Computed values

Within DD-r2SCANH, Sc2ZnSnO6 [R3] is found to have a calculated smallest direct gap of 5.863 eV.
Mg2Zn2SeTe3 [P-4m2] (on the lattice of Cd2Zn2SeTe3) was studied in HSE06, where its calculated smallest direct gap equals 2.436 eV.